First-principles data

crystal; space group; case; method; calculated band gap [eV]; experimental value
CaBi2O6; P-31m; biaxially strained by +0.5% in the (0001) plane; r2SCAN meta-GGA; 1.5; -
Li2AlBSe4; I-4; -; AK13; 3.9; -
H2InCl5; P1; -; HSE06+D3(BJ); 5.0; -
Cd3Zn2Se4Te; Imm2; -; r2SCAN+SOC; 0.8; -
In3ScO6; R-3; -; DSH; 4.5; -
α-bismuth; -; ε_biax = +1.6% in the (11-20) plane, all other strains zero; HSE06 hybrid DFT; 0.0; unstrained Bi (R-3m): smallest direct gap = 0.01 eV (0 K, L-point gap of a semimetal, indirect band overlap)
LiAgAl2S4; I-4; on the lattice of LiAgAl2Se4; HSEsol; 3.3; -
CaY2SnO6; R3; +1.5% biaxial strain in the (10-10) plane; B3PW91; 5.5; -